First-principles data

an adsorbed niobium cluster of 2 atoms on clean GaN(10-10) (lowest-energy isomer identified, without surface reaction) was studied in r2SCAN+rVV10 (remark: this method missed its lab check; the intact adatom is only metastable; rests on an intact structure that is metastable against reacting with the surface), where its energy gain per atom on clustering of isolated adatoms (positive if clustering is favorable) equals -0.01 eV and its energy to remove one atom from the cluster as an isolated adatom equals -0.01 eV.
Al(111)-supported Nb5 cluster (lowest-energy isomer identified, without surface reaction) was studied in DFT (PBEsol) (remark: the same calculation in r2SCAN+rVV10 missed its lab check; rests on an intact structure that is metastable against reacting with the surface), where its energy gain per atom on clustering of isolated adatoms (positive if clustering is favorable) equals 1.65 eV, its energy to remove one atom from the cluster as an isolated adatom equals 1.93 eV, its excess energy per atom relative to the bulk metal equals 1.53 eV and its binding energy relative to separate adsorbed clusters of 3 and 2 atoms (positive if bound) equals 1.24 eV.
cobalt cluster (2 atoms) on SiO2 (α-cristobalite, (101) surface, 4.9 NH2 per nm²) (lowest-energy isomer identified, without surface reaction) was studied in r2SCAN+rVV10 (remark: this method missed its lab check; rests on an intact structure that is metastable against reacting with the surface; the surface is metastable, as it has a lower form), where its energy gain per atom on clustering of isolated adatoms (positive if clustering is favorable) equals 0.37 eV, its energy to remove one atom from the cluster as an isolated adatom equals 0.74 eV and its average binding energy per atom of the supported cluster, free-atom reference (positive = bound) equals 1.90 eV.
Within RPBE, Mo(110)-supported Nb4 cluster (lowest-energy isomer identified, without surface reaction) (remark: the same calculation in r2SCAN+rVV10 missed its lab check) is found to have an energy gain per atom on clustering of isolated adatoms (positive if clustering is favorable) of 0.51 eV, an energy to remove one atom from the cluster as an isolated adatom of 0.88 eV, an excess energy per atom relative to the bulk metal of 0.18 eV, an average binding energy per atom of the supported cluster, free-atom reference (positive = bound) of 6.21 eV and a binding energy relative to separate adsorbed clusters of 2 and 2 atoms (positive if bound) of 1.00 eV.
a 2-atom Co cluster on β-Si3N4(0001) with 6.0 Si-H and 6.0 NH per nm² (lowest form found, including any reaction with the surface) was studied in r2SCAN+rVV10 (remark: this method missed its lab check; it reacts with the surface, and a lower structure may well be missing), where its energy gain per atom on clustering of isolated adatoms (positive if clustering is favorable) equals 0.61 eV and its average binding energy per atom of the supported cluster, free-atom reference (positive = bound) equals 2.39 eV.
a supported Nb_6 cluster on a single layer of WS2 (lowest-energy isomer identified, without surface reaction) was studied in rev-vdW-DF2 (remark: the same calculation in r2SCAN+rVV10 missed its lab check; the intact adatom is only metastable), where its energy gain per atom on clustering of isolated adatoms (positive if clustering is favorable) equals 2.72 eV and its energy to remove one atom from the cluster as an isolated adatom equals 3.75 eV.
Within DFT (PBEsol), Zn_6 adsorbed on pristine rutile TiO2(110) (lowest-energy isomer identified, without surface reaction) (remark: the same calculation in r2SCAN+rVV10 missed its lab check; depends on the slab's thickness) is found to have an energy gain per atom on clustering of isolated adatoms (positive if clustering is favorable) of 0.68 eV, an energy to remove one atom from the cluster as an isolated adatom of 0.83 eV, an excess energy per atom relative to the bulk metal of 0.65 eV, an average binding energy per atom of the supported cluster, free-atom reference (positive = bound) of 0.93 eV, a binding energy relative to separate adsorbed clusters of 4 and 2 atoms (positive if bound) of 0.20 eV and a binding energy relative to separate adsorbed clusters of 3 and 3 atoms (positive if bound) of -0.19 eV.
an adsorbed titanium cluster of 2 atoms on clean RuAl(110) (lowest-energy isomer identified, without surface reaction) was studied in r2SCAN+rVV10 (remark: this method missed its lab check; the program warned about an electronic state; the slab's magnetism may be an artefact), where its energy gain per atom on clustering of isolated adatoms (positive if clustering is favorable) equals -0.09 eV, its energy to remove one atom from the cluster as an isolated adatom equals -0.18 eV, its excess energy per atom relative to the bulk metal equals -0.64 eV and its average binding energy per atom of the supported cluster, free-atom reference (positive = bound) equals 5.51 eV.
Within r2SCAN+rVV10, Zn_2/c-TaN(100) (clean surface, distorted cubic substrate) (lowest-energy isomer identified, without surface reaction) (remark: this method missed its lab check; the slab's magnetism may be an artefact; a soft, vacancy-free slab, unlike the real crystal) is found to have an energy gain per atom on clustering of isolated adatoms (positive if clustering is favorable) of 0.16 eV, an energy to remove one atom from the cluster as an isolated adatom of 0.31 eV, an excess energy per atom relative to the bulk metal of 0.72 eV and an average binding energy per atom of the supported cluster, free-atom reference (positive = bound) of 0.96 eV.
a 3-atom Nb cluster on Ta(110) (lowest form found, unreacted with the surface) was studied in r2SCAN+rVV10 (remark: this method missed its lab check), where its energy gain per atom on clustering of isolated adatoms (positive if clustering is favorable) equals 0.42 eV, its energy to remove one atom from the cluster as an isolated adatom equals 0.70 eV, its excess energy per atom relative to the bulk metal equals 0.53 eV and its average binding energy per atom of the supported cluster, free-atom reference (positive = bound) equals 6.23 eV.
Within HSE06+D3(BJ)//r2SCAN+rVV10, an adsorbed cobalt cluster of 2 atoms on clean InP(110) (energetically lowest form found, including reactive binding to the surface) (remark: the same calculation in r2SCAN+rVV10 missed its lab check; an atom lies within the surface; it reacts with the surface, and a lower structure may well be missing) is found to have an energy gain per atom on clustering of isolated adatoms (positive if clustering is favorable) of -0.16 eV.
Within r2SCAN+rVV10, Mg_4 cluster adsorbed on bare tetragonal W2N(001) adopting the β-Mo2N structure (lowest-energy isomer identified, without surface reaction) (remark: this method missed its lab check; a larger cell may hold a lower, longer shape; the program warned about an electronic state; the slab's magnetism may be an artefact; the surface is metastable, as it has a lower form) is found to have an energy gain per atom on clustering of isolated adatoms (positive if clustering is favorable) of 0.32 eV and an energy to remove one atom from the cluster as an isolated adatom of 0.67 eV.
a cluster of 4 Zn atoms on a single layer of 1T-PtSe2 (lowest-energy isomer identified, without surface reaction) was studied in r2SCAN+rVV10 (remark: this method missed its lab check; the flat form isn't level), where its energy gain per atom on clustering of isolated adatoms (positive if clustering is favorable) equals 0.30 eV, its energy to remove one atom from the cluster as an isolated adatom equals 0.51 eV, its excess energy per atom relative to the bulk metal equals 1.05 eV, its average binding energy per atom of the supported cluster, free-atom reference (positive = bound) equals 0.64 eV and its binding energy relative to separate adsorbed clusters of 2 and 2 atoms (positive if bound) equals 0.67 eV.
Rh_6 on bare La2O3(0001) (hexagonal phase) (lowest-energy isomer identified, without surface reaction) was studied in r2SCAN+rVV10 (remark: this method missed its lab check), where its energy gain per atom on clustering of isolated adatoms (positive if clustering is favorable) equals 1.47 eV, its energy to remove one atom from the cluster as an isolated adatom equals 2.21 eV, its excess energy per atom relative to the bulk metal equals 1.91 eV, its average binding energy per atom of the supported cluster, free-atom reference (positive = bound) equals 3.88 eV, its binding energy relative to separate adsorbed clusters of 4 and 2 atoms (positive if bound) equals 3.42 eV and its binding energy relative to separate adsorbed clusters of 3 and 3 atoms (positive if bound) equals 3.55 eV.
a 3-atom Mn cluster on bare MgO(100) (lowest form found, unreacted with the surface) was studied in DFT (PBEsol) (remark: the same calculation in r2SCAN+rVV10 missed its lab check), where its energy gain per atom on clustering of isolated adatoms (positive if clustering is favorable) equals 0.74 eV, its energy to remove one atom from the cluster as an isolated adatom equals 1.43 eV and its average binding energy per atom of the supported cluster, free-atom reference (positive = bound) equals 1.79 eV.
an adsorbed palladium cluster of 2 atoms on clean GaAs(110) (lowest-energy isomer identified, without surface reaction) was studied in r2SCAN+rVV10 (remark: this method missed its lab check; an atom lies within the surface), where its energy gain per atom on clustering of isolated adatoms (positive if clustering is favorable) equals -0.11 eV, its energy to remove one atom from the cluster as an isolated adatom equals -0.22 eV and its average binding energy per atom of the supported cluster, free-atom reference (positive = bound) equals 3.82 eV.